Calculated properties

With r²SCAN+rVV10, we obtain for triclinic NbS2ICl (P-1) a nearest neighbours (S–S) of 2.02 Å, a nearest neighbours (Nb–S) of 2.47 Å, a nearest neighbours (Nb–Cl) of 2.57 Å and a nearest neighbours (Nb–I) of 2.96 Å.

Calculations on orthorhombic Ag7Yb2 (Cmcm) with r²SCAN yield a states at the Fermi level per eV per atom of its element (Yb 5d) of 0.60, a states at the Fermi level per eV per atom of its element (Yb 4f) of 1.11 and a states at the Fermi level per eV per atom of its element (Ag 4d) of 0.036.

Calculations on BaGeS3 (P21/c) with r²SCAN+rVV10 yield an electrons per atom (filled shells, Ba 5p) of 6.0, a band centre from the valence band top (filled shells, Ba 5p) of -12.32 eV, an electrons per atom (filled shells, Ge 4s) of 1.2, a band centre from the valence band top (filled shells, Ge 4s) of -9.88 eV, an electrons per atom (filled shells, Ge 4p) of 2.2 and an electrons per atom (filled shells, S 3p) of 4.8.

With r²SCAN, we obtain for orthorhombic Co6MgGe6 (Immm) a states at the Fermi level of 0.29 per eV per atom.